Computed values

a-Ga-Zn-O (cation ratio Ga:Zn = 1:1), Zn atom (bonded to 4 O; 2.45 Å from the defect) at interstitial H (charge -1; as a hydroxyl; nearest metals Zn at 2.5 Å, Zn at 2.6 Å, Zn at 3.0 Å, Ga at 3.0 Å and Zn at 3.2 Å) by DFT-r2SCAN (remark: not checked against measurements; a learned potential made the glass; metals trap two of the electrons; without the cell's charged background, about 0.2 eV higher per unit of positive charge; with the core hole its sign may differ) => initial-state Zn 1s binding-energy shift (relative to its element's mean in the defect-free film) 0.46 eV, initial-state Zn 1s binding-energy shift (relative to the same atom without the defect) 0.15 eV
amorphous In-Ga-Zn oxide (In:Ga:Zn = 1:3:6), Zn atom (bonded to 4 O; 2.95 Å from the defect) at interstitial H (charge -1; as H on metal; nearest metals Zn at 1.6 Å, Zn at 1.7 Å, Zn at 2.9 Å, Zn at 3.1 Å and Zn at 3.2 Å) by DFT-r2SCAN (remark: not checked against measurements; a learned potential made the glass; usually not the lowest form at this charge; includes a lasting rearrangement of the glass; without the cell's charged background, about 0.2 eV higher per unit of positive charge; with the core hole its sign may differ) => initial-state Zn 1s binding-energy shift (relative to its element's mean in the defect-free film) 0.00 eV, initial-state Zn 1s binding-energy shift (relative to the same atom without the defect) 0.08 eV
a-In-Zn-O (cation ratio In:Zn = 1:2), Zn atom (with a share of the trapped electrons; neighbours O at 1.92, 1.98 and 2.34 Å; nearest metal Zn at 2.51 Å; 1.62 Å from the defect) at an O vacancy (charge 0; the missing O was bonded to 2 In and 2 Zn; nearest metals Zn at 1.5 Å, Zn at 1.6 Å, In at 2.3 Å, In at 2.6 Å and Zn at 2.9 Å) by DFT-r2SCAN (remark: not checked against measurements; a learned potential made the glass; with the core hole its sign may differ) => initial-state Zn 1s binding-energy shift (relative to its element's mean in the defect-free film) 0.86 eV, initial-state Zn 1s binding-energy shift (relative to the same atom without the defect) 0.85 eV
a-Ga-Zn-O (cation ratio Ga:Zn = 1:5), Zn atom (bonded to 4 O; 2.74 Å from the defect) at an O vacancy with one H 2.4 Å away (charge -1; as H on metal; the missing O was bonded to 4 Zn; the metals nearest to the vacant site are Zn at 1.6 Å, Zn at 1.6 Å, Zn at 1.8 Å, Zn at 2.3 Å and Zn at 3.2 Å) by DFT-r2SCAN (remark: not checked against measurements; a learned potential made the glass; the structure isn't a minimum in HSE06; it may ionize in a larger cell; metals trap two of the electrons, and in HSE06 such forms are almost never as stable as charge +1; without the cell's charged background, about 0.2 eV higher per unit of positive charge; with the core hole its sign may differ) => initial-state Zn 1s binding-energy shift (relative to its element's mean in the defect-free film) 0.15 eV, initial-state Zn 1s binding-energy shift (relative to the same atom without the defect) -0.03 eV